Fe7Rh4Ni3 in Pm by PBE (remark: doubtful: it includes the strain energy of another functional's geometry) → formation energy -0.02 eV per atom
BiSbS3 in C2/m by LDA (remark: doubtful: it includes the strain energy of another functional's geometry) → formation energy -0.34 eV per atom